Simulation summary

formula; case; functional; remark; result
NH₃* + O* → NH₂* + OH* on NiAl(110) (Al/Ni termination); -; rev-vdW-DF2; not checked against measurements; reaction energy at infinite separation of the adsorbed species 0.49 eV
loss of one H atom from adsorbed CH₃C(CH₃)NCCH to the Co/Si-terminated CoSi(100) surface, leaving CH₃C(CH₂)NCCH* and H*; -; optB88-vdW//rev-vdW-DF2; not checked against measurements; reaction energy at infinite separation of the adsorbed species -0.03 eV
amorphous WO₃ with 4.1 OH/nm² (model of the native oxide on W); "reaction O-H* + Ru(EtCp)2 → O-Ru(EtCp)* + EtCpH (Ru(EtCp)2 = bis(ethylcyclopentadienyl)ruthenium) at a full inhibitor layer of (dimethylamino)trimethylsilane (bound by SiMe3(NMe2) + H* → SiC3H9* + C2H7N; 2.7 per nm²), in-plane cell area 1.46 nm²"; rev-vdW-DF2//r2SCAN+rVV10; "not checked against measurements; one patch of a glass that a learned potential made"; "final-state energy with products adsorbed, relative to reactants at infinite separation 2.60 eV; E(separated products) − E(separated reactants) 3.32 eV"
the reaction N(CH3)2* + NH3* → HN(CH3)2* + NH2* on Mo(110); -; RPBE//rev-vdW-DF2; not checked against measurements; reaction energy at infinite separation of the adsorbed species -0.17 eV
reaction HI* + F* → HF* + I* on Ru(0001); -; RPBE//rev-vdW-DF2; not checked against measurements; reaction energy at infinite separation of the adsorbed species -1.67 eV
the reaction W((CH3)3CN)(N(CH3)2)* → W(N(CH3)2)* + (CH3)3CN* on W(110); -; RPBE//rev-vdW-DF2; this method puts whole depositions too far uphill; reaction energy at infinite separation of the adsorbed species 0.27 eV
OH-terminated amorphous SiO₂ (4.1 OH nm⁻²); "reaction O-H* + MoCl5 → O-MoCl4* + HCl at a full inhibitor layer of (3-aminopropyl)triethoxysilane (bound by APTES + H* → SiC7H18NO2* + C2H6O; 1.4 per nm²), less one molecule per cell,, in-plane cell area 1.45 nm²"; HSE06-D3(BJ)//r2SCAN+rVV10; "not checked against measurements; one patch of a glass that a learned potential made; the separated products may be too high; the slab has a lower form"; E(separated products) − E(separated reactants) -0.64 eV
the reaction CH3CH* → CH2CH* + H* on Si-terminated NbSi2(10-12); -; r2SCAN+rVV10//rev-vdW-DF2; not checked against measurements; reaction energy at infinite separation of the adsorbed species -0.18 eV
OH-terminated amorphous HfO₂ (6.7 OH nm⁻²); "reaction O-H* + HfCp2Me2 → O-Hf(C5H5)2Me* + CH4 (HfCp2Me2 = bis(cyclopentadienyl)dimethylhafnium) at a full inhibitor layer of aniline (bound by aniline + OH* → C6H6N* + H2O; 4.2 per nm²), less one molecule per cell,, in-plane cell area 1.19 nm²"; optB88-vdW//r2SCAN+rVV10; "not checked against measurements; a surface atom is drawn up, over an unknown barrier; one patch of a glass that a learned potential made"; "final-state energy with products adsorbed, relative to reactants at infinite separation -0.92 eV; E(separated products) − E(separated reactants) -0.98 eV"
the reaction Mo(N(CH3)2)3N* + H* → Mo(N(CH3)2)2N* + HN(CH3)2* on Mo/N-terminated β-Mo2N(001); -; r2SCAN+rVV10//rev-vdW-DF2; this method puts whole depositions too far uphill; reaction energy at infinite separation of the adsorbed species -0.14 eV
hydroxylated wurtzite ZnO(0001) with 5.6×10¹⁴ cm⁻² bridging OH groups; reaction OH* + MeSO3H → O3SMe* + H2O (surface group's replacement), in-plane supercell area 1.08 nm²; r2SCAN+rVV10; "not checked against measurements; the polar slab has an unscreened field; the product isn't quite the equation's"; "E(separated products) − E(separated reactants) -1.71 eV; reaction energy from separated reactants to adsorbed products, before desorption -2.95 eV; energy of desorption of the gaseous product 1.23 eV"
dissociation step *CH₂NH₂ → *CH₂ + *NH₂ on the (111) facet of NiSi terminated by both Ni and Si; -; optB88-vdW//rev-vdW-DF2; not checked against measurements; reaction energy at infinite separation of the adsorbed species -0.72 eV
beta-Si₃N₄ (0001) with 6.0 OH and 6.0 NH groups per nm²; reaction O-H* + Ru(cymene)(chd) → O-Ru(cymene)(chd·H)* (Ru(cymene)(chd) = (1,3-cyclohexadiene)(p-cymene)ruthenium), in-plane cell area 1.50 nm²; HSE06-D3(BJ)//r2SCAN+rVV10; "not checked against measurements; the slab has a lower form"; final-state energy with products adsorbed, relative to reactants at infinite separation -0.31 eV
hydrogenated amorphous silicon carbonitride (SiCN:H) with 39% H (modelled as Si36N22C28H54); reaction Si-H + H2S → Si-SH + H2 of one molecule with one Si-H bond, at one 1.5 Å bond picked for a low transition state, with the attacked Si bonded to 2 H, 1 N and 1 C, and the leaving H to 1 Si; r2SCAN+rVV10; "this method missed its lab check on reaction energies; the glass is a bond-switching model"; reaction energy (relative to the gas-phase molecule and pristine glass, by-product in the gas phase, negative if exothermic) -0.60 eV
TiN(111) terminated by a full O overlayer where the next N plane would sit, with one H per three O; reaction O-H* + HfCp2Me2 → O-Hf(C5H5)Me2* + CpH (HfCp2Me2 = bis(cyclopentadienyl)dimethylhafnium), in-plane cell area 0.93 nm²; optB88-vdW//r2SCAN+rVV10; not checked against measurements; "final-state energy with products adsorbed, relative to reactants at infinite separation -1.70 eV; E(separated products) − E(separated reactants) -0.93 eV; energy required to desorb the gaseous product 0.77 eV"
dissociation of cyclo[CH(SiCl₃)CHCHCHCH]* into cyclo[CH(SiCl₂)CHCHCHCH]* and Cl* on Si-terminated C54-TiSi₂(111); -; rev-vdW-DF2; not checked against measurements; reaction energy at infinite separation of the adsorbed species -0.45 eV
F-terminated Si(111) with one F per top-layer Si atom; etch step (*Si)3SiF + Cl(g) → (*Si)2SiClF + *Si• (Cl• breaking the Si-Si back bond), 1.15 nm² slab cell; rev-vdW-DF2//r2SCAN+rVV10; "not checked against measurements; without the halogen atom's spin-orbit coupling"; "ΔE_rxn (separated reactants → product) -1.55 eV; E_rxn at the lowest-energy site found, separated reactants → product -1.65 eV"
*CH₃CH₂OH + *F → *CH₃CH₂O + *HF on Rh(111); -; RPBE//rev-vdW-DF2; not checked against measurements; reaction energy at infinite separation of the adsorbed species -0.15 eV
dissociation step *Al(CH₂CHCH₂)Cl → *AlCl + *CH₂CHCH₂ on the (110) facet of RhAl terminated by both Al and Rh; -; RPBE//rev-vdW-DF2; this method puts whole depositions too far uphill; reaction energy at infinite separation of the adsorbed species -0.32 eV
the reaction TaCl5* + AlCl3* → AlCl4* + TaCl4* on Al-terminated Al3Ta(110); -; RPBE//rev-vdW-DF2; "this method puts whole depositions too far uphill; the program warned about an electronic state"; reaction energy at infinite separation of the adsorbed species -0.61 eV
bare Cu(111); "reaction Ru(tmm)(CO)3 → Ru(tmm)(CO)2* + CO* (Ru(tmm)(CO)3 = tricarbonyl(trimethylenemethane)ruthenium) at a full inhibitor layer of aniline (bound by aniline → C6H6N* + ½ H2; 5.4 per nm²), 1.48 nm² cell"; rev-vdW-DF2//r2SCAN+rVV10; "not checked against measurements; a surface atom is drawn up, over an unknown barrier"; final-state energy with products adsorbed, relative to reactants at infinite separation 1.69 eV
the reaction Al(CH3CH(CH2)CH3)(CH2CHCH2)* → Al(CH2CHCH2)* + CH3CH(CH2)CH3* on Al/Co-terminated CoAl(110); -; rev-vdW-DF2; this method puts whole depositions too far uphill; reaction energy at infinite separation of the adsorbed species 0.17 eV